According to RPBE, grain boundary diffusion of Pd along the Σ7 (321)[-111] symmetric tilt boundary in fcc Au (remark: the same calculation in r2SCAN missed its lab check) has a segregation energy from the Au lattice interior, most stable bulk site as reference (negative = stable segregation) of 0.04 eV.